Computed values

Sr2Li2STeF2 in P4mm; r2SCAN+rVV10; m_e* 0.46 mₑ
KAg2PSe4 in I222, on the lattice of KAu2PSe4; rSCAN; m_e* 0.98 mₑ